First-principles data

Calculations on Mn2RuBr7 (space group C2/m) (u: 3.8, double counting: following, kelvin: 600) with PBEsol+DMFT at 600 K with U = 3.8 eV, paramagnetic yield a largest screened local moment along one axis from paramagnetic DMFT of 4.8 Bohr magnetons and a largest instantaneous local magnetic moment along one axis from DMFT of 4.83 Bohr magnetons.
Calculations on trigonal Ag2PdI6 (space group P-31m, #162) with HSE06 hybrid DFT yield a computed direct gap Eg^dir of 0.57 eV.
With HSE06 hybrid DFT, we obtain for cubic Tl(PF6)Kr2 (space group Fm-3m, #225) a computed energy gap of 7.81 eV.
With HSE06 hybrid DFT, we obtain for hexagonal NaBaP (space group P-62m, #189) a formation energy from the elements of -0.90 eV/atom.
With DFT (PBE), we obtain for Hf2B2C (space group R-3m) a magnetic moment per atom of 0.00 Bohr magnetons per atom.
Calculations on hexagonal NbHSe2 (space group P6_3/mmc, #194) with DFT (PBE) yield an atomic volume of 19.7 A^3/atom.
With r2SCAN meta-GGA, we obtain for cubic LiMgRuSn (space group F-43m, #216) a magnetic moment per atom of 0.00 Bohr magnetons per atom.
With DFT (PBE), we obtain for orthorhombic Cs2PtO2 (space group Cmcm, #63) a mass density of 6.29 g/cm³, an E_compound − E_competing phases of 127 meV atom⁻¹ and an atomisation energy per atom of 3.56 eV/atom.